| Crystal | Space group | Method | Result |
|---|---|---|---|
| Mo2Ir2PtB5 | Imm2 | r2SCAN | unscreened intraband plasma energy 3.65 eV; minimum unscreened ħω_p over polarizations 2.74 eV; αs (opaque sample) 42 %; T_vis of a 10 nm film 24 %; width of the hyperbolic frequency range 0.00 eV; mean interband ε″ (800–2500 nm) 44 |
| Mg2AgGa9 | P4/mmm | r2SCAN | unscreened intraband plasma energy 8.49 eV; minimum unscreened ħω_p over polarizations 7.76 eV; lowest plasmon frequency 13.64 eV; plasmonic quality factor −ε1/ε2 at 633 nm 2.3; αs (opaque sample) 12 %; T_vis of a 10 nm film 12 % |